Formula & Space group & System & Theory & Remark & Enthalpy of formation [eV atom⁻¹] \\
\hline
BiScO3 & P63/mmc & - & DFT-PBEsol & doubtful: it includes the strain energy of another functional's geometry & -2.38 \\
rhombohedral ordered NaTa$_{0.5}$Nb$_{0.5}$O$_{3}$ & R3 & - & SevenNet-l3i5 (machine-learned potential) & - & -2.53 \\
orthorhombic zirconium platinum silicide ZrPtSi$_{2}$ & Pmn2$_{1}$ & - & LAK & doubtful: it includes the strain energy of another functional's geometry & -0.64 \\
HfVO4 & P-421m & 2 + 2 superlattice & DFT-PBEsol & - & -2.87 \\
monoclinic ordered Hf$_{0.5}$Ti$_{0.5}$Ta$_{0.5}$Nb$_{0.5}$N$_{2}$ & P2/m & (1+1) SL & DFT-PBEsol & - & -1.57 \\
tetragonal ordered Sc$_{0.5}$In$_{0.5}$N & I4$_{1}$/amd & - & SevenNet-0+D3(BJ) (machine-learned potential) & - & -1.00 \\
monoclinic Co-Au-Zn compound Co$_{2}$AuZn & C2/m & - & DFT (LDA) & - & 0.14 \\
orthorhombic titanium niobium silicide TiNbSi$_{2}$ & Immm & - & DFT-PBEsol & doubtful: it includes the strain energy of another functional's geometry & -0.53 \\
LiGaSeS & P2/c & 2 + 2 superlattice & DFT-PBEsol & - & -0.86 \\
Pd2GeSi & Pmn21 & - & r²SCAN+D3(BJ) & doubtful: it includes the strain energy of another functional's geometry & -0.48 \\
WMoSe2S2 & P-6m2 & 2 + 2 superlattice & PBE+D3(BJ) & - & -0.78 \\
trigonal lithium cadmium boride LiCdB$_{2}$ & P$\bar{3}$m1 & (4+4) SL & DFT-PBE & doubtful: it includes the strain energy of another functional's geometry & 0.23 \\
orthorhombic Ti-Al-W compound TiAlW$_{4}$ & Cmme & (2+2) SL & PET-OMat-S (machine-learned potential) & - & -0.01 \\
monoclinic lithium tellurite (Li$_{2}$TeO$_{3}$) & Cc & - & SevenNet-0 (machine-learned potential) & - & -1.63 \\
monoclinic Fe-Cu-Pt-Ni compound Fe$_{2}$CuPtNi$_{4}$ & P2/m & (1+1) SL & SevenNet-0 (machine-learned potential) & - & 0.01 \\
orthorhombic ordered ScTa$_{0.5}$Nb$_{0.5}$O$_{4}$ & Pmma & (2+2) SL & SevenNet-0 (machine-learned potential) & - & -3.10 \\